formula	space group	method	remark	result
AsP	P-3m1	LDA	doubtful: it relaxed to a cell whose proportions differ from the given one's by over 8%	volume 20.1 Å³ per atom
Nb3MoCN2	Immm	HSE06	-	density of states within about 0.2 eV of the Fermi level 0.302 states/eV per atom